First-principles data

Within r²SCAN+U, Ba4Fe3O10 in C2/m is found to have a density of 5.90 g/cm³.